DFT results

PBEsol gives neutral antisite nickel on the molybdenum sublattice in Mo1 Ni2 Si2 [No. 127] (cell size N_atoms = 30) a DOS near EF (about ±0.4 eV) of 0.329 states/eV per atom.
optB86b-vdW predicts that Al1 Co2 Si2 [No. 164] has a DOS near EF (about ±0.4 eV) of 0.334 states/eV per atom.
MS-B86bl predicts that Al2 Ga2 In2 Se1 Te5 [No. 8] has a calculated bandgap of 1.27 eV.
HSE06 gives Ge1 O6 Sc1 Ta1 [No. 102] a cell volume per atom of 10.9 Å³/atom.